PdCuSn2 (space group P21/m, no. 11) was studied in r2SCAN meta-GGA, where its Pd-4d N(EF) per eV per Pd atom equals 0.16, its Cu-3d N(EF) per eV per Cu atom equals 0.096, its Sn-5s N(EF) per eV per Sn atom equals 0.081 and its Sn-5p N(EF) per eV per Sn atom equals 0.37.
Within r2SCAN meta-GGA, La3WO6(BO3) (space group P63, no. 173) is found to have an electron effective mass in the ab plane of 7.7 m₀ and an electron effective mass along the c axis of 3.0 m₀.
Within r2SCAN meta-GGA, TiTa2S4 (space group C2/m, no. 12) is found to have a Fermi-level density of states of 0.42 per eV per atom.
Within r2SCAN meta-GGA, Pt5ZnBi (space group P4/mmm, no. 123) is found to have an elastic tensor component C11 of 236 GPa, an elastic tensor component C12 of 158 GPa, an elastic tensor component C13 of 146 GPa, an elastic tensor component C33 of 240 GPa, an elastic tensor component C44 of 62.3 GPa and an elastic tensor component C66 of 92.5 GPa.